First-principles data

Calculations on Sc-doped polar orthorhombic HfO₂ (Pca2₁) with Sc on 18.8% of cation sites and charge-compensating vacancies on 4.69% of O sites (fully relaxed, single Hf₂₆Sc₆O₆₁ SQS) with r2SCAN (remark: not checked against measurements; the polar phase is strongly distorted; a more distorted form of the stress-free polar phase is lower) yield an a lattice parameter of 5.185 angstrom, a lattice constant b of 5.049 angstrom and a unit-cell edge c of 5.075 angstrom.
Calculations on interstitial H at the coincidence interface of Si-terminated NiSi2(111) with Ta-terminated WC-type TaN(0001) (one solute atom per 0.88 nm², matched at 7:12 surface cells, rotated by 10.9°, TaN strained by -1% and -1%) with PBEsol (remark: not checked against measurements; an idealized interface, with no sites tried inside the TaN) yield a segregation energy at the most stable site, relative to an interstitial site in bulk NiSi₂ (negative = favourable) of -1.67 eV.
With r2SCAN+rVV10//rev-vdW-DF2, we obtain for SiClI* -> SiCl* + I* on δ-Ni₂Si(100) with Ni termination, in the b < a < c setting (remark: not checked against measurements; an adsorbate has partly split) a reaction energy for separately adsorbed reactants and products of -0.14 eV.
Calculations on a single W adatom on W(110) under 3% biaxial tensile strain with r2SCAN+rVV10 yield a shortest distance to an W atom at the most stable adsorption site of 2.45 angstrom, a Δz from the clean surface's topmost atom, at the most stable binding site of 1.78 angstrom, a Bader charge at the preferred adsorption site of -0.24 e and an adatom local spin magnetic moment, magnitude, by Hirshfeld analysis at the energetically most favorable site of 0.00 μB.
Calculations on the etch step (*Si)2(*SiH)SiF + F(g) → (*Si)2SiF2 + *SiH• (F• breaking the Si-Si dimer bond) on Si(100)-(2×1):H with one H on each dimer atom (periodic surface cell, 1.18 nm² in area) with r2SCAN+rVV10 (remark: not checked against measurements) yield an energy of the product relative to the separated reactants of -4.06 eV.
With rev-vdW-DF2, we obtain for the reaction Rh(acac)(cod)* → Rh(cyclo[CH2CH2CHCHCH2CHCHCH])(acac)* + H* on Rh(111) precovered with 2.5 CH3 per nm² (1.57 nm² cell, acac: acetylacetonate, cod: 1,5-cyclooctadiene) (remark: this method missed its lab check on clean surfaces' barriers; the search may have missed a lower arrangement of the layer; any barrier to entering the layer is left out) a transition-state energy referenced to the vapor-phase reactant of -1.63 eV.
With B2GP-PLYP-D3(BJ)//ωB97X-D3(BJ), we obtain for the gas-phase dissociation TiF3 → TiF2 + F (remark: not checked against measurements) a bond dissociation energy (BDE) at 0 K of 6.31 eV.
Calculations on the NiO⁻ + Cl dissociation channel of isolated NiOCl⁻ with ωB97M-V//ωB97X-D3(BJ) (remark: not checked against measurements; a ground state's spin is unsure) yield a 0 K dissociation energy of 5.54 eV.